Calculated properties

We ran WC on InLi2Na3O4 (space group C2) (remark: doubtful: the cell and its end members may not have kept one structure) and found that its E_mix (ref. Li5InO4 and Na5InO4, both C2/m) is 52.26 meV per atom.